Calculated properties

amorphous Ga-Zn oxide (Ga:Zn = 5:1), Ga atom (bonded to 4 O; 3.31 Å from the defect) at an O vacancy holding two H (charge 0; as two H on metals; the missing O was bonded to 2 Ga and 1 Zn; nearest metals Ga at 1.7 Å, Ga at 1.9 Å, Zn at 2.0 Å, Ga at 3.0 Å and Ga at 3.2 Å) / r2SCAN (remark: such values missed their lab check; a learned potential made the glass) / gallium-71 quadrupolar coupling C_Q -13.5 MHz / quadrupolar asymmetry parameter ηQ 0.58
amorphous Ga-Zn oxide (Ga:Zn = 2:1), Ga atom (neighbours O at 1.88, 1.93, 1.96 and 2.00 Å; H at 1.72 and 1.91 Å; nearest metal Zn at 2.97 Å; 1.7 Å from the defect) at an O vacancy holding two H (charge 0; as two H on metals; the missing O was bonded to 2 Ga and 1 Zn; nearest metals Ga at 1.7 Å, Zn at 1.8 Å, Ga at 2.1 Å, Ga at 3.0 Å and Ga at 3.3 Å) / r2SCAN (remark: such values missed their lab check; a learned potential made the glass) / gallium-71 quadrupolar coupling C_Q -7.3 MHz / quadrupolar asymmetry parameter ηQ 0.46
amorphous InGaO_x (In/Ga = 1/5), Ga atom (bonded to 4 O; 3.90 Å from the defect) at interstitial H (charge -1; as a hydroxyl; nearest metals Ga at 2.6 Å, Ga at 2.6 Å, Ga at 2.7 Å, Ga at 2.8 Å and Ga at 3.0 Å) / r2SCAN (remark: such values missed their lab check; a learned potential made the glass; metals trap two of the electrons, and in HSE06 such forms are almost never as stable as charge +1; includes a lasting rearrangement of the glass; the sign means little, as η is near 1) / gallium-71 quadrupolar coupling C_Q 19.2 MHz / quadrupolar asymmetry parameter ηQ 0.90
amorphous In-Ga-Zn oxide (In:Ga:Zn = 1:4:1), Ga atom (bonded to 4 O at 1.81 to 1.88 Å) (the higher in coupling of 2 such), defect-free, quenched sample 4 / HSE06 on r2SCAN geometries (remark: such values missed their lab check; a learned potential made the glass) / gallium-71 quadrupolar coupling C_Q 24.2 MHz
amorphous InGaO_x (In/Ga = 1/2), Ga atom (bonded to 4 O; 3.72 Å from the defect) at interstitial H (charge -1; as H on metal; nearest metals Ga at 1.8 Å, In at 2.1 Å, In at 2.4 Å, In at 3.3 Å and Ga at 3.5 Å) / LAK on r2SCAN geometries (remark: such values missed their lab check; a learned potential made the glass; usually not the lowest form at this charge; includes a lasting rearrangement of the glass) / gallium-71 quadrupolar coupling C_Q 22.9 MHz
amorphous GaZnO_x (Ga/Zn = 1/1), Ga atom (bonded to 4 O; 3.46 Å from the defect) at interstitial H (charge -1; as a hydroxyl; nearest metals Zn at 2.4 Å, Ga at 2.5 Å, Ga at 2.6 Å, Zn at 2.6 Å and Ga at 2.9 Å) / r2SCAN (remark: such values missed their lab check; a learned potential made the glass; metals trap two of the electrons) / gallium-71 quadrupolar coupling C_Q -9.1 MHz / quadrupolar asymmetry parameter ηQ 0.56